{"compound": "alpha-GeSe", "space_group": "No. 62", "system": "point defect Sb(Ge)", "method": "HSE", "distance between Sb and its nearest neighbor Se in the +1 charge state [Å]": 2.61, "Δr(Sb) from the lattice site, q = +1 [Å]": 0.03, "distance between Sb and its nearest neighbor Se in the -1 charge state [Å]": 2.61, "Δr(Sb) from the lattice site, q = -1 [Å]": 0.94}